Computed values

Formula, Symmetry, Case, Theory, Result
Al₂SSe₂, Cc, +1% biaxial strain in the (010) plane, r²SCAN, lowest Γ-point phonon frequency excluding acoustic modes (imaginary reported as negative) 73.15 cm^-1; mean electronic dielectric constant ε∞ 4.943; long-wavelength index of refraction (isotropic average) 2.223
CsGeSbI₆, P312, -, r²SCAN+D3(BJ), lowest Γ-point phonon frequency excluding acoustic modes (imaginary reported as negative) 19.28 cm^-1; mean electronic dielectric constant ε∞ 4.556; long-wavelength index of refraction (isotropic average) 2.135
ordered Cd₀.₂Hg₀.₄Zn₀.₄Te, R3m, -, GGA-PBEsol, lowest Γ-point phonon frequency excluding acoustic modes (imaginary reported as negative) 18.25 cm^-1
PtSeTe, P3̄m1, -1.5% uniaxial strain along [1-100], rVV10, lowest Γ-point phonon frequency excluding acoustic modes (imaginary reported as negative) 33.30 cm^-1
SrGa2P2, P63/mmc, -, optPBE-vdW, lowest Γ-point phonon frequency excluding acoustic modes (imaginary reported as negative) 50.63 cm^-1
Pb5SnS2Te4, Pm, -, PET-OMAD-S (machine-learned potential), lowest Γ-point phonon frequency excluding acoustic modes (imaginary reported as negative) 24.73 cm^-1
CsAcTe₂, P6₃/mmc, -, PET-MAD-S 1.6 (machine-learned potential), lowest Γ-point phonon frequency excluding acoustic modes (imaginary reported as negative) 23.79 cm^-1
Sn2PtS2Se4, P3m1, -, r²SCAN+rVV10, lowest Γ-point phonon frequency excluding acoustic modes (imaginary reported as negative) 21.11 cm^-1